Crystal, Space group, System, Functional, Atomic volume [Å3/atom]
CoPtPd2Si4, Pm, +1% uniaxial strain along [010], MACE-MPA-0 (machine-learned potential), 14.2
TaPtS2Se2, P-3m1, -, PBE+D3(BJ), 19.6
CaPbTe2, No. 123, -, DFT (PBE), 34.2
MoSeTe, No. 156, (0001) plane strained biaxially by +1.5%, PBE+D3(BJ), 22.4